Simulation summary

compound & space group & method & remark & formation energy [eV/atom] & measured \\
\hline
cubic CeB$_6$ & Pm$\bar{3}$m, cubic & HSE06 & - & -0.59 & formation enthalpy = -81 kcal/mol (298 K) \\
monoclinic Eu$_2$W$_3$O$_{12}$ & C2/c, monoclinic & revPBE+D3 & D3 may have made this false & -2.35 & - \\
CdI2-type GeI2 & P-3m1 & PBE & - & -0.35 & formation enthalpy = -92 kJ/mol (298 K) \\
rocksalt CoO & Fm$\bar{3}$m, cubic & vdW-DF3-opt2 & - & -0.77 & formation enthalpy = -239.3 kJ/mol (cubic, 298 K) \\
cubic Laves phase LaIr$_2$ & - & SCAN & - & -0.82 & - \\
orthorhombic PbAlO(BO$_3$) & Pnma, orthorhombic & PBE & - & -2.30 & - \\
Li3NiCoMnO6 & C2 & PBE+U & - & -1.80 & - \\
monoclinic Ca$_4$GdO(BO$_3$)$_3$ & Cm, monoclinic & r2SCAN+D3 & - & -3.26 & - \\
MnP-type NiSi & Pnma, orthorhombic & rVV10 & - & -0.39 & formation enthalpy = -85.9 kJ/mol \\
chalcopyrite CdGeP$_2$ & - & B3LYP & - & -0.18 & formation enthalpy = -97.2 kJ/mol \\
InI & Cmcm & PET-MAD (a learned potential that was trained on r2SCAN), at its own relaxed structure and not DFT's & - & -0.55 & formation enthalpy = -116.3 kJ/mol, or -0.6027 eV/atom (298 K) \\
tetragonal scheelite BiVO4 & I41/a & LAK & - & -2.16 & - \\
cubic Ni$_3$S$_4$ & Fd$\bar{3}$m, cubic & r2SCAN & - & -0.48 & formation enthalpy = -301.2 kJ/mol (298 K) \\
rock-salt SrO & Fm-3m & B3LYP & - & -2.99 & formation enthalpy = -592 kJ/mol (NaCl type, 298 K) \\
cubic Na$_2$MoO$_4$ & - & HSEsol & - & -2.09 & formation enthalpy = -1466 kJ/mol (298 K) \\
monoclinic Ga$_2$O$_3$ & - & PET-MAD (a learned potential that was trained on r2SCAN), at its own relaxed structure and not DFT's & - & -2.09 & formation enthalpy = -1080 kJ/mol (298 K) \\